Simulation summary

formula & space group & functional & result \\
\hline
K$_{2}$BiPaO$_{6}$ & No. 225 & HSE06 hybrid DFT & calculated direct gap E$_{g}$^dir 3.23 eV; calculated band-gap energy (incl. SOC) 2.81 eV; calculated smallest direct gap including spin–orbit coupling (SOC) 3.29 eV \\
Zr$_{3}$Pd$_{2}$Zn & No. 99 & r2SCAN meta-GGA & number of interstitial electrons per formula unit 0.24 \\
NbSnBi & No. 70 & r2SCAN meta-GGA & unscreened Drude plasma energy 2.66 eV; smallest principal Drude plasma energy ħω_p 2.48 eV; lowest plasmon energy ħω_pl 16.80 eV; α$_{s}$ (opaque sample) 44 %; luminous transmittance T$_{lum}$ for a 10 nm thin film 17 %; width of the hyperbolic frequency range 0.00 eV \\
Sr$_{2}$GaSbS$_{5}$ & No. 36 & r2SCAN meta-GGA & slope of E$_{g}$ versus pressure -31.3 meV/GPa; calculated bandgap volume deformation potential α$_{V}$ 1.47 eV; calculated volume deformation potential of the minimum direct band gap 0.44 eV; bulk modulus B 47.0 GPa \\
Ca$_{2}$Pd$_{2}$Zn$_{15}$ & No. 166 & r2SCAN meta-GGA & bulk modulus B$_{0}$ 86 GPa \\
Ca2YSbO6 & R3 & r2SCAN meta-GGA & elastic stiffness constant C$_{11}$ 265 GPa; elastic stiffness constant C$_{12}$ 116 GPa; elastic stiffness constant C$_{13}$ 96.0 GPa; elastic stiffness constant C$_{33}$ 174 GPa; elastic stiffness constant C$_{44}$ 81.4 GPa; elastic stiffness constant C$_{14}$ -5.7 GPa \\
La$_{2}$Pd$_{4}$Sn$_{3}$ & No. 64 & r2SCAN meta-GGA & Pd–Sn nearest-neighbor distance 2.71 Å; La–Pd nearest-neighbor distance 2.97 Å \\
FeCo$_{6}$ & No. 12 & r2SCAN meta-GGA & net spin moment 2.05 μB/atom \\